Calculated properties

At the MS0 level, a 2D sheet of triclinic ZrS2I2 in P-1, no. 2 (3 layers) shows an electron affinity χ of 4.52 eV.